Computed values

crystal  space group  functional  remark  result
HoB2C2  P4/mbm  DFT-HSE06  -  intrinsic electron or hole concentration at 300 K 3.5e+21 cm^-3; intrinsic electron or hole concentration at 600 K 3.6e+21 cm^-3; intrinsic electron or hole concentration at 900 K 3.6e+21 cm^-3
Bi2Cu2O2TeSe  P4mm  HSE06 + spin-orbit coupling  -  intrinsic electron or hole concentration at 300 K 1.6e+17 cm^-3; intrinsic electron or hole concentration at 600 K 5.6e+18 cm^-3; intrinsic electron or hole concentration at 900 K 2.4e+19 cm^-3
CsCl-type thallous iodide  Pm-3m, #221  r2SCAN + spin-orbit coupling  The undoped crystal's own electrons and holes change the coefficient by 10 μV/K or more up to 10¹⁸ per cm³ at 900 K, and the second set's often at heavier doping and lower temperature too. Those values hang on the gap, and on giving electrons and holes the same relaxation time. r2SCAN usually makes a gap too narrow. HSE06 gives these bands a gap of 1.26 eV  intrinsic electron or hole concentration at 600 K 3.1e+15 cm^-3; intrinsic electron or hole concentration at 900 K 1.8e+17 cm^-3
Cu2CdSnSe2S2  C2, #5  r2SCAN + spin-orbit coupling  The undoped crystal's own electrons and holes change the coefficient by 10 μV/K or more up to 10¹⁹ per cm³ at 300 K, up to 10²⁰ at 600 K and up to 10²⁰ at 900 K, and the second set's often at heavier doping and lower temperature too. Those values, of which some even have their sign reversed, hang on the gap, and on giving electrons and holes the same relaxation time. r2SCAN usually makes a gap too narrow. HSE06 gives these bands a gap of 0.83 eV  intrinsic electron or hole concentration at 300 K 3.1e+17 cm^-3; intrinsic electron or hole concentration at 600 K 3.4e+18 cm^-3; intrinsic electron or hole concentration at 900 K 1.2e+19 cm^-3
ZnSnAsP  Cc, #9  r2SCAN + spin-orbit coupling  The undoped crystal's own electrons and holes change the coefficient by 10 μV/K or more up to 10¹⁸ per cm³ at 900 K, and the second set's often at heavier doping and lower temperature too. Those values hang on the gap, and on giving electrons and holes the same relaxation time. r2SCAN usually makes a gap too narrow. HSE06 gives these bands a gap of 1.14 eV  intrinsic electron or hole concentration at 600 K 7e+15 cm^-3; intrinsic electron or hole concentration at 900 K 1.8e+17 cm^-3
SnTaO3  C2, #5  HSE06 + spin-orbit coupling  -  intrinsic electron or hole concentration at 300 K 1.3e+18 cm^-3; intrinsic electron or hole concentration at 600 K 8.1e+18 cm^-3; intrinsic electron or hole concentration at 900 K 2.1e+19 cm^-3
copper gallium ditelluride  R3m, #160  r2SCAN + spin-orbit coupling  The undoped crystal's own electrons and holes change the coefficient by 10 μV/K or more up to 10²⁰ per cm³ at 300 K, up to 10²¹ at 600 K and up to 10²¹ at 900 K, and the second set's often at heavier doping and lower temperature too. Those values, of which some even have their sign reversed, hang on the overlap, and on giving electrons and holes the same relaxation time. r2SCAN can close a real gap. HSE06 gives these bands no gap  intrinsic electron or hole concentration at 300 K 2.1e+20 cm^-3; intrinsic electron or hole concentration at 600 K 2.6e+20 cm^-3; intrinsic electron or hole concentration at 900 K 3.3e+20 cm^-3
Cu2InAlTe4  I-4, #82  HSE06 + spin-orbit coupling  -  intrinsic electron or hole concentration at 900 K 1.1e+16 cm^-3